When the Ga_{As}–Ga_{As} center in zinc-blende gallium(III) arsenide (charge +1, spin 1/2, about Cs symmetry, nucleus: As with 4 Ga at 2.45 to 2.47 Å, 3.39 Å from the atom with the most spin, mean of 2 alike) is calculated with DFT-HSE06 (remark: the ground state is unsure; the isotropic part lacks core polarization; in a test radical the isotropic part was over 25% off the all-electron value), the ⁷⁵As isotropic hfcc is 47.3 MHz and the ⁷⁵As anisotropic HFCC (A∥ − A_iso)/2 is 22.8 MHz.